DFT results

rev-vdW-DF2//r2SCAN+rVV10 run on α-cristobalite SiO2(101) with 4.9 single silanols per nm², reaction O-Ni(dmap)* + H2O → O-Ni(OH)* + Hdmap (co-reactant's ligand exchange; following O-H* + Ni(dmap)2 → O-Ni(dmap)* + Hdmap; the grafted Ni is bonded to one O of the surface; dmap = 1-dimethylamino-2-propoxo), 1.63 nm² cell (remark: r2SCAN+rVV10 missed its lab check on barriers; a higher saddle may lie on the way; its electronic state is in doubt; the reference surface isn't in its lowest form; the reference surface relaxed to a lower form) finished: E_TS relative to separated reactants = -0.05 eV
harmonic transition-state theory on optB88-vdW//rev-vdW-DF2 run on the reaction RuCp2* → Ru(Cp)* + (Cp)* on Ru(0001) precovered with 10.1 O per nm², 1.59 nm² cell (remark: the same calculation in rev-vdW-DF2 missed its lab check on clean surfaces' barriers; DFT didn't follow the whole path; may be too fast, as any rise to the separated fragments isn't counted) finished: base-10 logarithm of the forward reaction rate constant in s⁻¹ at 200 °C = -7.2, base-10 logarithm of the forward reaction rate constant in s⁻¹ at 300 °C = -3.5, base-10 logarithm of the forward reaction rate constant in s⁻¹ at 400 °C = -1.0
rev-vdW-DF2 with HSE06 band edges run on Al7BN8 (space group Cm), Ca on Al's site, an ordered alloy, on the 4b site with 4 N neighbours at a mean 1.90 Å, with the pure elements as reservoirs (remark: a lower state may be missing; not converged with the cell's size; not checked against measurements) finished: defect formation energy at mid-gap = 2.82 eV, favoured charge state with the Fermi energy at the middle of the band gap = -1 e
PBEsol on rescaled r2SCAN geometries run on tantalum mononitride (space group P-62m), Br at a vacancy trap on the N sublattice, Br adjacent to 5 Ta and 6 N, including the cost of creating the vacancy, HBr as Br source with H2 as by-product, elemental reservoir for the removed N (remark: not checked against measurements) finished: dissolution energy neglecting zero-point vibrations = 9.34 eV, dissolution energy with r2SCAN zero-point correction = 9.36 eV